Computed values

v2-sregTM predicts that WCo₃ in No. 223 (spins alternating (111) planes) has a near-Fermi-level density of states (DOS, window half-width ≈ 0.2 eV) of 1.107 states/eV per atom, a spin polarization near the Fermi level of -3.78 % and a highest spin magnetic moment among all atomic sites of 0.051 μB.
DFT (r2SCAN) gives Ti₄PAsSb₂ in No. 10 a near-Fermi-level density of states (DOS, window half-width ≈ 0.2 eV) of 0.647 states/eV per atom.
PBEsol+SOC predicts that IrCo₂PtAl₄ in No. 166 has a magnetization M of 0.18 Bohr magnetons per atom.
GFN1-xTB (tight binding) gives Ge₅Si₄C in No. 44 an atomic volume of 20.2 Å³/atom.
DFT (PBEsol) predicts that an isolated sheet of VBr₃ has a WF of 5.44 eV.
DFT (r2SCAN) gives hexagonal ZrRuP (+0.5% biaxial strain in the (11-20) plane) an atomic volume of 15.3 Å³/atom.
PET-OMAD-S (machine-learned potential) predicts that MgIn₂ZrN₄ in No. 25 has an atomic volume of 14.0 Å³/atom.
MS-B86bl gives Rh8Cu in I4/mmm a near-Fermi-level density of states (DOS, window half-width ≈ 0.2 eV) of 1.611 states/eV per atom.
r²SCAN+SOC gives Fe₇Pb in No. 139 a magnetization M of 2.26 Bohr magnetons per atom.
MACE-MPA-0 (machine-learned potential) gives PbCdSn₂TeSe₃ in No. 69 an E_form of -0.43 eV per atom.
MACE-MPA-0 (machine-learned potential) gives Mn2Ti3GaS8 in R-3m (remark: not the ground state) an elastic stiffness constant C44 of 25.95 GPa, a ν_H of 0.332, a longitudinal acoustic velocity (polycrystalline average) of 5.894 km s⁻¹, a S-wave velocity of the polycrystalline material of 2.956 km s⁻¹ and a θ_D from elastic constants of 369.9 K.
SevenNet-0 (machine-learned potential) gives AgAu₂InBi₂ in No. 115 a bulk modulus B_0 of 55 GPa.
DFT (r2SCAN) predicts that Mg₃P₂ in No. 12 (-0.8% biaxial strain in the (001) plane) has a ΔE vs. the undeformed cell of 1.109 meV atom⁻¹ and a ⟨σ_∥⟩ (tension positive) of -1.119 GPa.
PET-MAD-S 1.6 (machine-learned potential) gives Lu₄SiGeS₂ in No. 65 (remark: without LO-TO splitting) a top zone-centre optical mode of 323 cm⁻¹.
GLLB-SC predicts that Br in No. 217 has a harmonic average of the effective mass of holes over crystal directions of 2.379 m_0.
MACE-MPA-0 (machine-learned potential) gives MoCoNiSi₆ in No. 44 a Hill shear modulus of 70.37 GPa, an isotropic Young's modulus in the Voigt–Reuss–Hill (VRH) scheme of 184.9 GPa, a ν_H of 0.314, a longitudinal acoustic velocity (polycrystalline average) of 7.098 km s⁻¹, a S-wave velocity of the polycrystalline material of 3.699 km s⁻¹ and a θ_D from elastic constants of 514.9 K.
DFT (r2SCAN) predicts that A7 P (-0.5% uniaxial strain along [1-100]) has a near-Fermi-level density of states (DOS, window half-width ≈ 0.2 eV) of 0.143 states/eV per atom.
DFT (PBEsol) predicts that Al₅As₄Sb in No. 82 (+0.75% uniaxial strain along [001]) has a harmonic average of the effective mass of holes over crystal directions of 0.234 m_0, a ΔE vs. the undeformed cell of 0.272 meV atom⁻¹ and a uniaxial tensile stress (negative in compression) of 0.511 GPa.
optB88-vdW gives Sn₂Se in No. 194 (remark: doubtful) a near-Fermi-level density of states (DOS, window half-width ≈ 0.2 eV) of 0.466 states/eV per atom.
DFT (PBEsol) gives NaNbS2 in P-6m2 (-3% biaxial strain in the (0001) plane, other dimensions held) a ΔE vs. the undeformed cell of 23.35 meV atom⁻¹ and a ⟨σ_∥⟩ (tension positive) of -7.552 GPa.
DFT (r2SCAN) predicts that HfZr2GeO8 in I4/mmm has a calculated E_g (direct) of 0.243 eV.
DFT-LDA gives KSmSe₂ in No. 166 a magnetization M of 1.25 Bohr magnetons per atom.
DFT (r2SCAN) gives Mg₂Sn₂PAs₃ in No. 6 a mass per unit volume of 4.170 g/cm³, an avg. NN distance r_NN of 2.555 Å, a unit-cell edge length a of 7.302 Å, a unit-cell edge length b of 8.525 Å, a lattice parameter c of 7.322 Å and a conventional unit cell angle β of 108.8 degrees.
DFT (r2SCAN) predicts that Ti3Cr2C2N3 in I4mm (at 12 GPa) (remark: doubtful) has an atomic volume of 9.1 Å³/atom.